formula  case  method  remark  Ga 2p core-level shift (CLS) averaged over 6 Ga sites and referenced to the mean Ga binding energy in the defect-free film [eV]  Ga 2p CLS (min. of 6 Ga sites, site BE minus average Ga BE in the defect-free film) [eV]  shift in Ga 2p core-electron binding energy (ΔCEBE) from the Ga average of the film without defects, maximum of 6 gallium sites [eV]  Zn 2p core-level shift (CLS) averaged over 5 Zn sites and referenced to the mean Zn binding energy in the defect-free film [eV]  Zn 2p CLS (min. of 5 Zn sites, site BE minus average Zn BE in the defect-free film) [eV]  shift in Zn 2p core-electron binding energy (ΔCEBE) from the Zn average of the film without defects, maximum of 5 zinc sites [eV]
amorphous InGaZnO4  nearest metal to an H on metal at an O vacancy holding two H (charge +2)  HSE06 ΔSCF on r²SCAN geometries  not checked against measurements; a learned potential made the glass; without the cell's charged background, about 0.2 eV higher per unit of positive charge; some sites include a lasting rearrangement of the glass  0.36  0.10  0.76  0.60  0.16  1.38